Simulation summary

Nb₃CON (Imm2, orthorhombic)
functional: r2SCAN
computed band gap: 0.00 eV

MgPb2ZnSe4 (P-42m)
functional: HSEsol
computed band gap: 0.91 eV

AgAuAl₂Se₄ (I4̄, tetragonal)
functional: HSE06
computed band gap: 1.68 eV

TiMoSi (P6̄2m, hexagonal)
functional: HSE06
computed band gap: 0.00 eV